Calculated properties

ZrTiBr2, sheet; PBE+D3(BJ) (remark: doubtful); electron work function 4.11 eV